DFT results

LaIrSi (space group P213) by DFT-r2SCAN -> net magnetic moment 0.0 μB/atom